- MgNi2Cu3 [P6/mmm]: r2SCAN energy of formation 0.0 eV per atom
- Y2Ag2Te3Se [Cm]: r2SCAN+rVV10 elastic constant (C44) 28.5 GPa, elastic constant (C55) 26.2 GPa, elastic constant (C66) 19.0 GPa, elastic constant (C15) -0.1 GPa, elastic constant (C25) -0.1 GPa, elastic constant (C35) -0.1 GPa
- Ca2Ag3Ga [Cm]: r2SCAN elastic constant (C11) 76.8 GPa, elastic constant (C12) 48.7 GPa, elastic constant (C13) 39.0 GPa, elastic constant (C22) 92.9 GPa, elastic constant (C23) 45.1 GPa, elastic constant (C33) 79.2 GPa
- TmSc2Cu [Pnma]: r2SCAN field gradient Vzz (Sc) 1.95 ×10²¹ V/m², field gradient's asymmetry (Sc) 0.68, quadrupole coupling size (Sc) 10.4 MHz, highest NQR line (Sc) 2.11 MHz, field gradient Vzz (Cu) 3.40 ×10²¹ V/m², field gradient's asymmetry (Cu) 0.21
- Ag3AlTe3 [P21/c]: r2SCAN+rVV10 mean Bader basin volume (Ag) 23.0 Å³, mean Bader basin volume (Al) 8.5 Å³, mean Bader basin volume (Te) 40.7 Å³
- ScCu8 [I4/mmm]: r2SCAN interband ε2 (3 eV) 14, interband ε2 (5 eV) 5.3
- Pt3Ge2 [Cmcm]: r2SCAN bulk modulus 188 GPa
- KEuCu2F8 [I422]: r2SCAN electron density of states mass 10 m_e, effective density of conduction states at 300 K 8.3e+20 per cm³, distance to the next conduction band of its spin 4.78 eV, distance to the conduction bottom of the other spin 1.57 eV, hole mass 23 m_e, hole density of states mass 20 m_e
- NaSrCrH6 [F-43m]: r2SCAN largest spin moment within a sphere 2.04 μB
- KGdZnSe3 [Cmcm]: HSE06 calculated least direct gap 3.03 eV
- SrPt4Tl [F-43m]: r2SCAN energy of formation -0.6 eV per atom
- Mg2Co2Ge [P4/mbm]: r2SCAN plasma frequency 1.86 eV, rms Fermi velocity 1.59 ×10⁵ m/s, resistivity times mean free path 26.0 ×10⁻¹⁶ Ω m², lowest plasma frequency 1.28 eV, highest plasma frequency 2.09 eV, resistivity times mean free path along best axis 20.5 ×10⁻¹⁶ Ω m²